HSEsol gives Lu2O2IBr (P2/m, monoclinic) a net spin moment of 0.00 Bohr magnetons per atom. r²SCAN gives CuV3S6 (R3, rhombohedral) a net spin moment of 0.40 Bohr magnetons per atom.